First-principles data

transition-state theory on PBE0-D3(BJ) gives the gas-phase reaction Ir(iPr-amd)3 + H2O → Ir(OH)(iPr-amd)2 + HiPr-amd (iPr-amd: N,N'-diisopropylacetamidinato) (remark: not checked against measurements; the saddle lies below the separated products; the barrier from the reactants' complex may be much higher) a log10 of the rate per molecule in s⁻¹ at a co-reactant partial pressure of 100 Pa and 200 °C of -7.0, a log10 of the rate per molecule in s⁻¹ at a co-reactant partial pressure of 100 Pa and 300 °C of -5.3 and a log10 of the rate per molecule in s⁻¹ at a co-reactant partial pressure of 100 Pa and 400 °C of -4.0.